First-principles data

Crystal	Space group	System	Method	Remark	Result
Me3Al on the unpassivated Mo(110) surface	-	molecularly adsorbed at 0.89 per nm²	vdW-DF2	the same calculation in r2SCAN+rVV10 missed its lab check; at best metastable, as a reacted form is lower in r2SCAN+rVV10	E_ads (vs. ½ Al2Me6) -0.62 eV
hydroxylated (-111)-oriented monoclinic HfO2 surface with 2.3 × 10¹⁴ terminal and 2.3 × 10¹⁴ bridging OH per cm²	-	band of the O-H stretch of hydrogen-bonded OH bonded to two Hf (2 modes per cell) at the reacting site before the step O-H* + WF6 → O-WF5* + HF, simulation cell of 1.3 nm²	rev-vdW-DF2	such values missed their lab check in r2SCAN+rVV10	intensity-weighted harmonic frequency ΣI_iω_i/ΣI_i 2947 cm-1
gaseous MoF5Cl	-	name: chloropentafluoromolybdenum	B2GP-PLYP-D3(BJ)//ωB97X-D3(BJ)	not checked against measurements	IE_v 12.75 eV; adiabatic ionization energy (AIE) 11.50 eV; EA_vert 3.73 eV; EA_ad 4.19 eV; VDE (anion) 4.41 eV
Mo/1T-HfS2 monolayer (single adatom)	-	-	rev-vdW-DF2	the same calculation in r2SCAN+rVV10 missed its lab check on metal adatoms	atomic adsorption energy with respect to the isolated atom (negative means binding) -4.084 eV
CuAu-ordered GaAlAs2	P-4m2, No. 115	Bi dopant on an Al site, alloy with ordered site occupancies	DFT-HSE06	spin-orbit coupling matters here, and is left out	(+1/+2) level relative to the valence band maximum 0.47 eV; (+1/+2) level's depth below the conduction band minimum 1.38 eV; (0/+1) level relative to the valence band maximum 0.98 eV; (0/+1) level's depth below the conduction band minimum 0.87 eV
amorphous Al2O3 with 7.2×10¹⁴ OH/cm²	-	reaction C4H7O2* + H* → C3H8 + CO2* at a full inhibitor layer of butanoic acid (bound by nPrCOOH + OH* → C4H7O2* + H2O; 4.5 per nm²), supercell area of 1.11 nm²	transition-state theory on r2SCAN+rVV10	this method missed its lab check on layers' densities and losses; one patch of a glass that a learned potential made; the slab has a lower form; with estimated vibrations	common logarithm of the preexponential factor (in s⁻¹) of the forward rate constant at 250 °C 13.2; log10 k_fwd (k_fwd in s⁻¹) at 250 °C -10.1
ZrO2:Sc (6.25 cat%) in the monoclinic P21/c phase with compensating V_O on 1.56% of sites	-	polar-phase (111) in-plane lattice, ε_∥ = 0%, this phase in its lowest-energy epitaxial orientation, single quasirandom Zr30Sc2O63 supercell	DFT-PBEsol	not checked against measurements; the monoclinic phase is strongly distorted	energy referenced to the polar Pca21 film 33.8 meV per formula unit
TiO2/SiO2 superlattice (rutile phase, (100) stacking)	-	P2/m phase, 7/1 stacking of cation planes, no applied stress, in the undistorted rutile frame	DFT-PBEsol	the same calculation in r2SCAN+rVV10 missed its lab check; undoped rutile TiO2 comes out much too soft	soft phonon frequency for polarization along a 119 cm-1; soft-mode frequency along the b axis 140 cm-1; frequency of the soft mode polarized along c 67 cm-1; fraction of the a-axis ionic permittivity due to the soft mode 0.22; Δε_soft/ε_ion along b 0.19; ratio of the soft-mode dielectric strength to the ionic permittivity along c 0.11
wurtzite Al0.75Sc0.25N containing 16.7 at.% yttrium relative to total cations	-	(0001) film, +2% biaxial strain, one Al28Sc12Y8N48 SQS	r2SCAN+rVV10	not checked against measurements	longitudinal sound velocity v_33^D 7.94 km s⁻¹
cerium-doped HfO2, antipolar orthorhombic phase (Pbca), dopant concentration 6.25% of cation sites	-	polar-phase (001) in-plane lattice, ε_∥ = 0%, this phase in its lowest-energy epitaxial orientation, single quasirandom Hf30Ce2O64 supercell	DFT (LDA)	not checked against measurements	energy referenced to the polar Pca21 film -12.8 meV per formula unit
3C-SiC	-	F dopant on a C site, q = +3, without phonon-carrier scattering	r2SCAN + T-matrix and Boltzmann transport	this method missed its lab check on dopants that give free carriers; the defect's scattering is probably a little low; rough, as a distortion around the defect is nearly unstable	κ_lat(300 K) at a defect concentration of 1×10¹⁷ cm⁻³ 502 W m⁻¹ K⁻¹; lattice thermal conductivity at 300 K for a defect concentration of 1 × 10¹⁸ cm⁻³ 485 W m⁻¹ K⁻¹; phonon thermal conductivity at 300 K and a defect density of 1 × 10¹⁹ cm⁻³ 405 W m⁻¹ K⁻¹; k_ph (300 K, defect conc. 1e20 cm⁻³) 219 W m⁻¹ K⁻¹
Hf(NEt2)4 adsorbed on TiN(111), with a full layer of O in the places of the next N	-	molecularly adsorbed at 0.68 per nm²	r2SCAN+rVV10	an idealized termination; a bond of the surface opens	shortest bond from adsorbate N to surface Ti 2.03 Å; largest change in Hf-N bond length on adsorption 0.220 Å; largest change in C-N bond length on adsorption 0.065 Å; largest change in C-H bond length on adsorption -0.014 Å
the reaction SiH3SiHSiH3* → SiH3SiH* + SiH3* on Si-terminated TaSi2(10-12)	-	-	RPBE//rev-vdW-DF2	an adsorbate has partly split; the saddle has no imaginary mode on a rigid slab; the saddle is mainly another motion than the bond's breaking; further bonds break past the saddle	transition-state energy relative to the adsorbed reactant 0.23 eV
hexagonal La2O3	P-3m1	N on O's site next to interstitial H, charge 0, at a 6-fold site of O, C3v symmetry, atom: the defect's N, with 1 H, 6 La and 5 O as neighbours	DFT-r2SCAN	-	on-site force constant along the stiffest axis (all other atoms fixed) 44.9 eV/Å²; self-force constant along the middle principal axis with the rest of the lattice frozen 3.75 eV/Å²; self-force constant along the softest principal axis with the rest of the lattice frozen 3.70 eV/Å²
P-doped silica glass (PSG, atomic P/Si = 1/8, Si32P4O74 supercell)	-	reaction Si-O + H2 → Si-H + H-O of one molecule with one Si-O bond, at one 1.63 Å bond picked for a low product, with the attacked Si bonded to 4 O, and the leaving O to 2 Si at an angle of 156° to the bond, in the product	r2SCAN+rVV10	the glass is a bond-switching model	Si–O distance (attacked atom to leaving atom) 3.83 Å; r(Si_attacked–H_mol) for the molecule's attacking atom 1.46 Å; H(attacking)–H(transferred) distance 2.09 Å; O···H distance (leaving atom to transferred atom) 0.97 Å
vitreous SiO2	-	one He atom, min.-energy site, 1 cell, d(center–nearest atom) = 3.05 Å in pristine glass, min. contact d(He···O) = 3.06 Å	r2SCAN on r2SCAN+rVV10 geometries	not checked against measurements; a learned potential made the glass	incorporation energy E_inc (free-gas reference, negative means bound) -0.01 eV